Compound & Symmetry & System & measured & Method & Remark & Result \\
\hline
simple cubic Sb & - & relaxed from Pm-3m & - & rev-vdW-DF2 & - & energy relative to the R-3m structure 0.00 meV/atom \\
Ta3Al5 & Pmmm & +1.2% biaxial strain in the (010) plane & - & r2SCAN & - & volume 16 Å³ per atom \\
cubic NaAu2 & Fd-3m, no. 227 & - & - & SevenNet-l3i5 (machine-learned potential) & - & formation energy -0.4 eV per atom \\
tetragonal HfZr3O8 & P-42m, no. 111 & -2% isotropic strain within the (110) plane & - & PET-OMat-S (machine-learned potential) & - & volume 11 Å³ per atom \\
monoclinic Al4PAs2Sb & Cm, no. 8 & - & - & PBE & - & formation energy -0.4 eV per atom \\
cubic Li8SeS3 & Pm-3m, no. 221 & - & - & PET-OMat-S (machine-learned potential) & - & volume 16 Å³ per atom \\
cubic Ag6NBr3 & Fm-3m, no. 225 & - & - & PBE+D4 & doubtful & density of states within about 0.2 eV of the Fermi level 0.041 states/eV per atom \\
tetragonal Hf8N5 & P-4m2, no. 115 & uniaxially strained by +2.4% along [001] & - & PBEsol & doubtful & energy relative to the unstrained cell 7.336 meV/atom \\
cubic Ti4C3N & Pm-3m, no. 221 & - & - & PBE & doubtful: it includes the strain energy of another functional's geometry & formation energy -1.1 eV per atom \\
NdFeC2 & P41 & - & - & PBE & - & volume 13 Å³ per atom \\
B4 ZnO & - & - & electronic permittivity 3.7 (optical frequencies) & PBEsol & doubtful & mean electronic relative permittivity 5.714 \\
rhombohedral MgGeSi & R3m, no. 160 & - & - & PET-OMAD-S (machine-learned potential) & - & lowest optical phonon at the zone centre (negative if imaginary) 160.7 cm⁻¹ \\
monoclinic Fe4SbB3O10 & Cm, no. 8 & - & - & r2SCAN & - & net magnetic moment 0.0 μB per atom \\
cotunnite (PbCl2) & Pnma, no. 62 & +2.4% isotropic strain within the (010) plane & unstrained PbCl2 (orthorhombic, Pnma): band gap 4.86 eV (5 K, from n=1 and n=2 excitons, assumed hydrogenic, exciton series) & HSE06@PBE & doubtful: the k-points may have missed a band edge, or a crossing of bands & calculated smallest direct gap 5.009 eV \\
tetragonal HfZrO4 & I-4m2, no. 119 & - & - & PBEsol & - & calculated smallest direct gap 4.293 eV \\
tetragonal CdSnO2 & P4/mmm, no. 123 & - & - & RPBE & - & volume 16 Å³ per atom \\